{"formula": "zinc tin nitride", "sg": "No. 115", "xc": "HSE06 with spin-orbit coupling where it matters, at 300 K", "density-of-states mass of the electrons in HSE06 [mₑ]": 0.11}
{"formula": "Cd₂Hg₂GeS₆(101̄) surface", "sg": "No. 9", "xc": "r²SCAN+rVV10", "remark": "perhaps lowered by a distortion", "surface energy [J/m2]": 0.51}
{"formula": "BaSrInSbO6", "sg": "P21", "xc": "HSE06", "formation energy [eV/atom]": -2.19}
{"formula": "NaW3Te3", "sg": "P63/m", "xc": "r²SCAN+rVV10", "density [g/cm³]": 9.23, "energy above competing phases [meV/atom]": 14, "states at Fermi level [per eV per atom]": 0.15}
{"formula": "Cu14GaGe", "sg": "Amm2", "xc": "r2SCAN", "density [g/cm³]": 9.00, "energy above competing phases [meV/atom]": 40, "cohesive energy [eV/atom]": 3.82, "states at Fermi level [per eV per atom]": 0.32}
{"formula": "Mn₃NTe", "sg": "No. 221", "xc": "r2SCAN", "bulk modulus [GPa]": 92}
{"formula": "Zr₅YO₁₂", "sg": "No. 1", "xc": "r2SCAN", "volume [Å³/atom]": 11.8}
{"formula": "PaNbO5", "sg": "C2/m", "xc": "r2SCAN", "shear modulus [GPa]": 51, "Young's modulus [GPa]": 138}
{"formula": "SnGa₂Tc", "sg": "No. 14", "xc": "r²SCAN+rVV10", "net magnetic moment [μB/atom]": 0.00}
{"formula": "Ba₃GeO₄", "sg": "No. 31", "xc": "HSE06", "volume [Å³/atom]": 20.5}
{"formula": "Pd2Bi", "sg": "P63/mmc", "xc": "r²SCAN+rVV10", "volume [Å³/atom]": 18.4}
{"formula": "Na2PtIn", "sg": "P63/mmc", "xc": "r2SCAN", "formation energy [eV/atom]": -0.38}
{"formula": "gallium nitride", "sg": "No. 136", "xc": "Boltzmann equation in r²SCAN", "share of the lattice thermal conductivity that is tunnelling between modes at 300 K by the Boltzmann equation in r2SCAN [%]": 0.10, "ratio of the best direction's lattice thermal conductivity to the worst's at 300 K by the Boltzmann equation in r2SCAN": 1.44, "lattice thermal conductivity in r2SCAN at 300 K in the worst direction [W/(m K)]": 138.2, "mean width of the phonons, as a share of their frequency, at 300 K by the Boltzmann equation in r2SCAN [%]": 0.54, "mean lattice thermal conductivity at 300 K by the Boltzmann equation in r2SCAN [W/(m K)]": 158.50, "observed": "GaN (wurtzite, P63mc): thermal conductivity = 2.3 W/(cm K)"}
{"formula": "Nb₂Ta₂SrO₆", "sg": "No. 123", "xc": "r2SCAN", "formation energy [eV/atom]": -2.66}
{"formula": "Pb₅In₄Ca(151) surface", "sg": "No. 65", "xc": "r2SCAN", "surface energy [J/m2]": 0.34}
{"formula": "bismuth scandate", "sg": "No. 161", "xc": "r²SCAN+rVV10", "density [g/cm³]": 7.40, "energy above competing phases [meV/atom]": 21, "cohesive energy [eV/atom]": 5.67}